According to PET-OMat-S (machine-learned potential), K4Bi3 (Cmcm, orthorhombic) (remark: without LO-TO splitting) has a highest-frequency Γ mode without LO–TO splitting of 123 cm⁻¹.